{"formula": "SbFeO3", "sg": "R3c, No. 161", "case": "antiferromagnetic order between adjacent (0001) planes", "xc": "LAK", "calculated band gap [eV]": 1.73}